{"formula": "CoNb2N3", "sg": "P-62m", "case": "dilute Re solute", "xc": "DFT-r2SCAN", "heat of solution of rhenium on the cobalt sublattice [eV]": 0.09, "ΔH_sol(Re on Co site) at saturation [eV]": 0.20, "change in supercell volume on replacing one cobalt atom with rhenium [Å^3]": 2.5}